PBE run on Co₂CuAl (space group P4/mmm, no. 123) finished: ħω_p,ab = 4.497 eV, Drude plasma frequency for light polarized along c = 3.752 eV, orientationally averaged ρλ figure of merit = 8.202 10⁻¹⁶ Ω m², basal-plane ρλ = 7.320 10⁻¹⁶ Ω m², out-of-plane (c-axis) ρλ product = 10.81 10⁻¹⁶ Ω m², VRH Poisson's ratio = 0.306